DFT results

crystal; symmetry; case; method; remark; result
HoIn2O4Cl; P4/mmm; -; DFT (PBEsol); -; magnetic moment per atom 0.52 μB/atom
CsZnInCl6; P312; -; PBEsol+D3; -; minimum optical phonon frequency ω_min at the Γ point (imaginary modes negative) 44.62 cm⁻¹
PdCuGa2; P4/mmm; -; HSE03; -; calculated band gap 0.00 eV
Co7Ni2Cu; P3m1; -; SevenNet-l3i5 (machine-learned potential); -; "elastic modulus C44 58.90 GPa; ν_H 0.327; longitudinal wave velocity of the polycrystalline aggregate 5.377 km/s; polycrystalline transverse sound velocity 2.727 km/s; Θ_D (elastic) 410.3 K"
Ca2TaPt4Si3; P-4m2; -; DFT (PBEsol); -; volume per atom 17.7 Å^3/atom
Mg2HgMnTe4; P3m1; -; SevenNet-0 (machine-learned potential); not the ground state; formation energy from the elements -0.52 eV/atom
Sc4RhCo2Ag; R-3m; -; DFT (PBEsol); -; formation energy from the elements -0.46 eV/atom
Pb2SnTiO6; R3m; -; SevenNet-l3i5 (machine-learned potential); -; volume per atom 13.5 Å^3/atom
Mg4BC; P-3m1; P-3m1 order with 100% unlike pairs; PBEsol+D3; -; calculated band gap 0.00 eV
Ba2Rh2Zn; R-3m; -; DFT (PBEsol); -; "lattice parameter along the a axis 4.427 Å; ρ_calc 5.667 g/cc; shortest Rh–neighbor distance in the first coordination shell 2.589 Å"
Pb5SnS5Se; Pm; under uniaxial strain of -1% in the [100] direction; hybrid DFT (HSE06); -; "lattice parameter along the a axis 7.285 Å; lattice parameter b 4.229 Å; c lattice constant 10.43 Å; ρ_calc 7.206 g/cc; mean nearest-neighbour distance 2.873 Å; shortest Se–neighbor distance in the first coordination shell 3.018 Å"
Mg2GeO4; I-42d; -; DFT (PBEsol); -; electron effective mass 0.35 m0
Ca4TeSF4; Cmmm; -; AM05; -; median optical transition energy E_med 5.621 eV
Mn4CuC2As; P-6m2; -; r2SCAN+rVV10; -; magnetic moment per atom 1.24 μB/atom
Ti3Ir2NiIn2Si; Amm2; ordered Pm structure with 30% unlike-atom pairs; DFT (PBEsol); doubtful: a label or description may not fit the structure that was computed; energy relative to the ordered Amm2 structure 0.001 meV/atom
Ni7Pd2; P-31m; -; EAM (force field); without LO-TO splitting; ω_max(Γ) 269 cm⁻¹